Calculated properties

| crystal | symmetry | case | method | work function [eV] |
|---|---|---|---|---|
| W2P | P21/m | (10-1) surface | r2SCAN meta-GGA | 4.69 |